the Cu film deposited at 0.05 ML/s on the Pd(100) substrate held at 310 K was studied in PBE, where its energy barrier for descending a step equals 0.503 eV.